Within PBEsol on r²SCAN+rVV10 geometries, rutile-phase TiO₂ ((100) film strained 25% of the way to the lattice of WO2, space group Pnnm, the ideal rutile cell's axes) (remark: not checked against measurements) is found to have an average Born effective charge of Ti along the a axis of 6.07 e, an average Z*bb(Ti) of 6.26 e, a Born effective charge along c averaged over all Ti ions of 7.68 e, an average Born effective charge of O along the a axis of -3.03 e, an average Z*bb(O) of -3.13 e and a Born effective charge along c averaged over all O ions of -3.84 e.
the Ni/Si-terminated NiSi(111) slab with Cu substituted for one of its top-layer Si atoms (lattice parameters b < a < c) was studied in r²SCAN+rVV10 on rescaled rev-vdW-DF2 geometries (remark: the same calculation in rev-vdW-DF2 missed its lab check on pure metals), where its substitutional formation energy E_form (Cu supplied by solid copper, Si removed to solid silicon) equals 0.96 eV and its solute segregation energy (zero at the corresponding site 4.9 Å deep, negative where this site is more stable) equals -0.32 eV.
Within HSE06 on r²SCAN geometries, an O atom (bonded to 3 In and 1 Zn at 2.07 to 2.34 Å) in non-crystalline In-Zn oxide of metal composition In:Zn = 1:1 (non-defective cell, melt-quench realization 4) (remark: such values missed their lab check; a learned potential made the glass) is found to have a ¹⁷O quadrupole coupling C_Q (eQV_zz/h) of 2.63 MHz.
An ordered monolayer of the silanetriol C11H26O4Si (O-H* + R-Si(OH)3 → O-Si(OH)2R* + H2O, R = 11-hydroxyundecyl) on α-quartz SiO₂(0001) surface with a geminal silanol density of 9.7 nm⁻² (packing density 3.25 molecules/nm², 2 per supercell) was studied in rev-vdW-DF2 (remark: the silanes aren't cross-linked; includes a rearrangement of the surface), where its number of gauche torsions along the tails, Ng equals 0 per cell, its average number of bonds formed with the substrate equals 1 per molecule and its average adsorbate–substrate bond length d(Si–O) equals 1.67 Å.